DFT results

| Compound | Case | Functional | Remark | Result |
|---|---|---|---|---|
| HfCp(NMe2)3 adsorbed on bare RuO2(110) | coverage 0.85 × 10¹⁴ cm⁻², molecular state | rev-vdW-DF2 | at best metastable, as a reacted form is lower in r2SCAN+rVV10 | shortest bond from adsorbate Hf to surface O 2.20 Å |
| amorphous mixed oxide of indium, gallium and zinc in the atomic proportions 4:2:3 | O atom (bonded to 2 In and 1 Zn; 3.13 Å from the defect) at an O vacancy (charge 0; the missing O was bonded to 1 In, 1 Ga and 1 Zn; nearest metals Ga at 1.5 Å, In at 1.7 Å, Zn at 2.3 Å, In at 3.2 Å and Zn at 3.4 Å) | LAK on r2SCAN geometries | such values missed their lab check; a learned potential made the glass | ¹⁷O quadrupole coupling C_Q (eQV_zz/h) 4.39 MHz |
| gas-phase reaction AlClF2 → AlClF + F | - | a collision-limit estimate on CCSD(T)//PBE0-D3(BJ) with Lindemann falloff | not checked against measurements | log k upper limit (base 10, k in s⁻¹) at 300 °C and 100 Pa N2 -44.5 |
| CH3CH2C adsorbed on the Si-terminated C54 TiSi2(111) surface | - | RPBE//rev-vdW-DF2 | the same calculation in rev-vdW-DF2 missed its lab check | ΔE_form (ref. CH4(g) and H2(g)) 3.41 eV |